Simulation summary

| Compound | Symmetry | Case | Functional | Remark | Result |
|---|---|---|---|---|---|
| cubic AlP | - | point defect I$_{P}$ | DD-RSH-CAM | a charge may not be stable | ZPL position for hole capture by a center of charge +1 1.99 eV; Franck–Condon relaxation energy on hole trapping by the +1 charge state 0.30 eV; ⟨ħω⟩ (h⁺ capture, initial q = +1) 32 meV; lower limit of the Huang-Rhys parameter for hole capture at q = +1 9.4; classical hole capture barrier (q = +1) 2.40 eV; peak emission energy E$_{em}$ for hole capture at charge +1 (if radiative) 1.69 eV |
| ordered In$_{0.5}$Al$_{0.5}$P | No. 115 | point defect As$_{In}$ | HSE06 hybrid DFT | - | ZPL (e⁻ capture at q = +1) 1.18 eV; Franck–Condon relaxation energy on electron trapping by the +1 charge state 0.22 eV; mean phonon energy ħω for electron capture at q = +1 38 meV; lower bound on the electron–phonon coupling strength (Huang–Rhys S) for electron capture at defect charge +1 5.6; classical nonradiative multiphonon (NMP) barrier for electron capture in charge state +1 1.08 eV; E$_{em}$ (radiative e⁻ capture, initial charge +1) 0.96 eV |
| ordered Sc$_{0.125}$Al$_{0.875}$N | No. 8 | point defect Se$_{N}$, ordered alloy, Wyckoff position 2a, coordinated by 4 Al at an average distance of 1.94 Å | r²SCAN with HSE06 band edges + a polaron self-interaction correction | this method missed its lab check on levels | ZPL position for hole capture by a center of charge 0 4.90 eV; Franck–Condon relaxation energy on hole trapping by the 0 charge state 0.69 eV; ⟨ħω⟩ (h⁺ capture, initial q = 0) 77 meV; lower limit of the Huang-Rhys parameter for hole capture at q = 0 8.9; classical hole capture barrier (q = 0) 6.45 eV; luminescence band width at 300 K for capture of a hole by the defect with charge 0 0.57 eV |
| trigonal YOF | - | point defect K$_{Y}$ | HSE06 hybrid DFT | a charge may not be stable | ZPL (e⁻ capture at q = -1) 5.03 eV; Franck–Condon relaxation energy on electron trapping by the -1 charge state 1.46 eV; mean phonon energy ħω for electron capture at q = -1 43 meV; lower bound on the electron–phonon coupling strength (Huang–Rhys S) for electron capture at defect charge -1 34.2; classical nonradiative multiphonon (NMP) barrier for electron capture in charge state -1 2.18 eV; E$_{em}$ (radiative e⁻ capture, initial charge -1) 3.57 eV |
| ordered ZnSe$_{0.25}$S$_{0.75}$ | No. 215 | point defect N$_{i}$, ordered alloy | DD-RSH-CAM | a lower state may be missing; this method missed its lab check on levels | ZPL (e⁻ capture at q = +1) 2.34 eV; Franck–Condon relaxation energy on electron trapping by the +1 charge state 0.74 eV; mean phonon energy ħω for electron capture at q = +1 72 meV; classical nonradiative multiphonon (NMP) barrier for electron capture in charge state +1 0.86 eV; E$_{em}$ (radiative e⁻ capture, initial charge +1) 1.59 eV; free-to-bound emission linewidth at 300 K (electron capture in charge state +1) 0.58 eV |
| WO$_{3}$ | No. 14 | point defect Bi$_{W}$ | DD-RSH-CAM | this method missed its lab check on levels | ZPL (e⁻ capture at q = 0) 2.17 eV; Franck–Condon relaxation energy on electron trapping by the 0 charge state 1.56 eV; mean phonon energy ħω for electron capture at q = 0 57 meV; lower bound on the electron–phonon coupling strength (Huang–Rhys S) for electron capture at defect charge 0 27.7; classical nonradiative multiphonon (NMP) barrier for electron capture in charge state 0 0.06 eV |
| ordered AlSb$_{0.75}$As$_{0.25}$ | No. 215 | point defect Si$_{i}$, ordered alloy | r²SCAN+rVV10 with HSE06 band edges | a lower state may be missing | ZPL position for hole capture by a center of charge 0 0.82 eV; Franck–Condon relaxation energy on hole trapping by the 0 charge state 0.26 eV; luminescence band width at 300 K for capture of a hole by the defect with charge 0 0.28 eV |
| α-TeO2 | P41212 | Pd on Te's site | r²SCAN with HSE06 band edges | - | ZPL (e⁻ capture at q = -1) 2.57 eV; Franck–Condon relaxation energy on electron trapping by the -1 charge state 0.97 eV; mean phonon energy ħω for electron capture at q = -1 49 meV; lower bound on the electron–phonon coupling strength (Huang–Rhys S) for electron capture at defect charge -1 19.6; classical nonradiative multiphonon (NMP) barrier for electron capture in charge state -1 0.66 eV; free-to-bound emission linewidth at 300 K (electron capture in charge state -1) 0.60 eV |